Simulation summary

Calculations on a vacancy on the Si site near the SiO₂-on-4H-SiC(11-20) interface (distance to interface 1: 6.8 Å, within 4H-SiC, site coordination: 4 C) with HSE06 (remark: one site in one model; a metastable level; the defect moves or rebonds away from this site; this method missed its lab check) yield a transition level above valence band of 4H-SiC (+1/-1) of 2.13 eV.